Calculated properties

## vacuum-separated HfO₂ (101) slab containing 6 cation planes and constructed from the tetragonal structure (space group P42/nmc), 3.6 × 3.6 × 5.2 Å cell setting, bare surfaces, 2 Hf replaced by Sc in the 2nd cation layer and 1 O removed from the slab per 45 Å² cell
r²SCAN+rVV10 results
remark: not checked against measurements; the doped film is only metastable
mean CN_eff(Sc): 6.7
mean Sc–ligand bond length: 2.191 Å
mean net atomic charge of Sc from Bader analysis: 2.14 e
shortest Sc–Sc distance: 3.61 Å
minimum distance r_min from Sc to the O vacancy site: 4.11 Å
average change in host bond vectors far from the dopant sites: 0.01 Å